{"formula": "A-type Sc2O3", "xc": "DFT-PBE", "hole mass (harmonic mean over directions) [m_e]": 0.813}